Computed values

With a mean-field microkinetic model on optB88-vdW//rev-vdW-DF2 (worse than guessing on published processes), we obtain for an ABC thermal ALD cycle for Ru on Ru(0001) (A = Ru(dmbd)(CO)3, B = O2, C = H2) (doses: 10 Pa for 2 s then 100 Pa for 10 s then 100 Pa for 10 s, with 5 s purges, dmbd: 2,3-dimethylbutadiene) (remark: this model missed its lab check; the model has no sink for the precursor's carbon, so any that stays limits growth; no growth of Ru, with solid RuO2 favoured; that may be false, as this functional puts deposition too far uphill) a net Ru GPC at 100 °C of 0.00 atoms/nm².

Calculations on thermal ALD of RuSi on Ru/Si-terminated CsCl-type RuSi(110) from Ru(acac)2(CO)2, then SiCl4, then H2 (doses: 10 Pa for 2 s then 100 Pa for 10 s then 100 Pa for 10 s, with 5 s purges, acac: acetylacetonate) with a mean-field microkinetic model on RPBE//rev-vdW-DF2 (worse than guessing on published processes) (remark: this model missed its lab check; the model has no sink for the precursor's carbon, so any that stays limits growth; some by-products' volatility is assumed; saturation is unsure, as dense layers rebuild the surface; no growth of RuSi; that may be false, as this functional puts deposition too far uphill) yield a net Ru GPC at 100 °C of 0.00 atoms/nm², a net Si GPC at 100 °C of 0.00 atoms/nm², a net Ru GPC at 200 °C of 0.00 atoms/nm², a net Si GPC at 200 °C of 0.00 atoms/nm², a net Ru GPC at 300 °C of 0.00 atoms/nm² and a net Si GPC at 300 °C of 0.00 atoms/nm².